We ran r2SCAN with semicore states on a Zn atom (bonded to 6 O at 2.03 to 2.37 Å) in InGaZnO4 (amorphous, quench rate = 270 K/ps) (defect-free, quenched sample 4) (remark: such values missed their lab check; a learned potential made the glass) and found that its ⁶⁷Zn quadrupolar coupling constant C_Q is 11.5 MHz.